Compound; Space group; System; Theory; Distance from Li to its nearest atom (in the bulk, charge +1) [Å]; Löwdin charge of Li (in the bulk, charge +1) [e]
gallium arsenide; F-43m, cubic; Li interstitial at the Ga-core 90° Shockley partial dislocation, Burgers vector 1/6⟨112⟩, line along ⟨110⟩, glide plane (111), core structure: glide set, with the double-period reconstruction, one defect per 16.0 Å of line; r²SCAN; 2.50; 0.76